Calculated properties

Q: What does PBE+D3(BJ) give for In3Ga3AsP5 (Cm, monoclinic)?
A: The mean electron mass is 0.06 m_e.

Task: estimate the rSCAN result for a neutral Sn-on-Pt antisite in LiCdPtSn (F-43m) (32-atom cell).
Answer: density of states within about 0.4 eV of the Fermi level 0.247 states/eV per atom

Q: What does HSE06@PBE give for the (1 0 0) facet of MgTaNbO6 (P-421m, tetragonal) (9.5 Å film)?
A: The electron affinity is 4.30 eV.

Task: estimate the PBE result for the (10-10) facet of Al6SbAs5 (P31m, trigonal) (6.1 Å film).
Answer: electron affinity 4.33 eV

Task: estimate the SCAN result for a neutral Zn-on-Pd antisite in L10 PdZn (P4/mmm) (32-atom cell).
Answer: density of states within about 0.4 eV of the Fermi level 0.274 states/eV per atom

Q: What does PBEsol give for the (0001) facet of alpha-Fe2O3 (R-3c, rhombohedral) (8.8 Å film)?
A: The density of states within about 0.2 eV of the Fermi level is 0.776 states/eV per atom and the spin polarisation near the Fermi level is -96.89 %.

Q: What does r2SCAN+D4 give for a neutral Al vacancy (next to 10 Al and 2 Cu) in Al2Cu (Pmmm) (36-atom cell)?
A: The density of states within about 0.4 eV of the Fermi level is 0.310 states/eV per atom.

Q: What does PBE give for a (100) film of RuP (about 8 Å thick)?
A: The calculated band gap is 0.00 eV.

Task: estimate the PBEsol result for a neutral missing C atom (V_{C}) (next to 6 Ta) in ZrTa2C3 (P-3m1, trigonal) (24-atom cell).
Answer: mean outward shift of the defect site's first shell of neighbours 0.052 Å and largest shift of a host atom 0.053 Å

Q: What does r2SCAN+rVV10 give for Bi incorporated on the Te sublattice (Bi_{Te}) (3-fold site) in Te6O11Br2 (Cmcm, orthorhombic) (1 in 12) (remark: doubtful: it includes the strain energy of another functional's geometry)?
A: The substitution energy is 0.30 eV.

Task: estimate the LDA result for ZrTiSeTe3 (Pm, monoclinic).
Answer: density of states within about 0.4 eV of the Fermi level 0.398 states/eV per atom

Q: What does vdW-DF-cx give for Pb incorporated on the Al sublattice (Pb_{Al}) (next to 8 Al and 4 Ta) in TiTaAl6 (P4/mmm, tetragonal) (1 in 24)?
A: The density of states within about 0.4 eV of the Fermi level is 0.306 states/eV per atom.

Task: estimate the PBEsol result for AuCu3-type ScIn3 (Pm-3m, cubic).
Answer: density of states within about 0.4 eV of the Fermi level 0.415 states/eV per atom

Task: estimate the PBE0@PBE result for the (10-10) facet of hexagonal ZnS (10.0 Å film).
Answer: ionization energy 7.23 eV
Experimentally, ZnS (phase not stated) has an ionisation energy of 7.5 eV (photothreshold).

Task: estimate the PBE result for the (1 1 0) facet of TiAuAg2 (P4/mmm, tetragonal) (4.8 Å film).
Answer: net moment 0.36 μB/atom

Task: estimate the LDA result for Al incorporated on the Si sublattice (Al_{Si}) (site 1 of 3) in GeSi7 (R3, rhombohedral) (under -1.5% of biaxial strain in the (0001) plane ({111} on the underlying cubic axes), 1 in 28) (remark: doubtful: it includes the strain energy of another functional's geometry).
Answer: substitution energy 0.19 eV

Task: estimate the HSE06@PBE result for cristobalite-like GeSe2 (I-42d, tetragonal).
Answer: calculated band gap 2.15 eV
In the lab, GeSe2 (amorphous, glass) shows an optical gap of 2.24 eV (approximate).

Task: estimate the LDA result for a sheet of 3R-MoS2 (R3m) (3 layers) (remark: doubtful).
Answer: electron affinity 4.65 eV
Experiment gives MoS2 (P63/mmc) an electron affinity of 4 eV.

Q: What does PBEsol give for Cs2CdHgCl6 (Fm-3m, cubic)?
A: The energy of formation is -1.38 eV/atom.

Task: estimate the HSE06 result for HgS (P63mc, hexagonal).
Answer: calculated smallest direct gap 0.376 eV
In the lab, HgS (P3121) shows a band gap of 2.1 eV (red form).

Task: estimate the PET-OMat-S (machine-learned potential) result for WMoIrCu5 (Amm2).
Answer: energy of formation 0.24 eV/atom

Task: estimate the PBE result for the (0 1 0) facet of InGaS3 (Cm, monoclinic) (5.7 Å film).
Answer: mean distance to the nearest neighbour 2.346 Å, distance between the film's outermost nuclei 6.910 Å and shortest distance between two atoms 2.242 Å

Task: estimate the BLYP result for WMoTe4 (Cm, monoclinic).
Answer: calculated smallest direct gap 1.061 eV

Task: estimate the PBEsol result for the (010) surface of SnSiO4 (Pc) (16.0 Å film).
Answer: ionization energy 8.29 eV